Simulation summary

r²SCAN gives Co2Si-type Sr2Ge (at T = 300 K) an intragranular κ_lat along the a axis (grain size 100 nm) of 0.98 W/(m K), an intragrain lattice thermal conductivity along b for a grain size of 100 nm of 1.0 W/(m K) and a κ_L ∥ c (within one 100 nm grain) of 1.1 W/(m K).